Calculated properties

crystal	case	theory	remark	lower limit of log10 of the uptake rate on W(110) over that on Si3N4 (350 °C)	upper limit of log10 of the uptake rate on W(110) over that on Si3N4 (350 °C)
bare W(110) against amorphous Si3N4 having 4.3 NH2 and 4.3 NH sites per nm²	initial uptake of trichloro(cyclopentadienyl)hafnium after the inhibitor acetylacetone (enol) (100 Pa; a layer with a one-molecule gap in each cell wherever it stays), precursor at 10 Pa	transition-state theory on optB88-vdW//r2SCAN+rVV10 (no better than guessing on published processes)	r2SCAN+rVV10 missed its lab check on sticking probabilities; first steps on ideal surfaces, not a film's selectivity; one patch of a glass that a learned potential made; the limits are for a further step that takes 1 s or no time; the slab has a lower form; this approach missed its lab check on selectivity; uptake on W(110) may be too high	13.1	16.7